{"compound": "LiO2", "space_group": "P4/mbm", "method": "r²SCAN", "bulk modulus [GPa]": 79}
{"compound": "NaCaTi3NbV2Co6Sb8", "space_group": "No. 6", "method": "r²SCAN", "bulk modulus [GPa]": 87}
{"compound": "Ir2Te5", "space_group": "No. 60", "method": "r2SCAN+rVV10", "bulk modulus [GPa]": 94}
{"compound": "Cs8Zn3BeTi4O16", "space_group": "No. 1", "method": "r²SCAN", "bulk modulus [GPa]": 57}
{"compound": "NaAg3NiPdO6", "space_group": "No. 161", "method": "r²SCAN", "bulk modulus [GPa]": 136}
{"compound": "LiMgMn2GeAs", "space_group": "No. 99", "method": "r²SCAN", "bulk modulus [GPa]": 56}
{"compound": "Ti7O11", "space_group": "C2/m", "method": "r²SCAN", "bulk modulus [GPa]": 179}
{"compound": "Tl2PdAs4Se6S2", "space_group": "No. 2", "method": "r2SCAN+rVV10", "bulk modulus [GPa]": 24}